Crystal  Symmetry  Case  Method  Formation enthalpy [eV]
TiCoNi2Si2  Pmc21  neutral Si vacancy (next to 1 Co, 4 Ni and 4 Ti), 24-atom cell, from the pure elements  DFT (LDA)  2.68